Calculated properties

When a film with its surfaces parallel to the (10-10) planes of BaCl2 (barium chloride) (≈14-Å-thick layer) is calculated with PBEsol, the ionization energy is 6.9 eV.

When chlorine at the tellurium position in a sheet of HfTeS2 (x_Cl = 12.5%) is calculated with r2SCAN, the density of states within about 0.4 eV of the Fermi level is 0.117 states/eV per atom.

When VHf2NbC4 in Pmmm, no. 47 is calculated with r2SCAN, the density of states within about 0.4 eV of the Fermi level is 0.365 states/eV per atom.

When Pb3Ge8Si3 in Cm, no. 8 is calculated with PBE, the mean distance from Pb to its 4 nearest neighbours is 2.818 Å.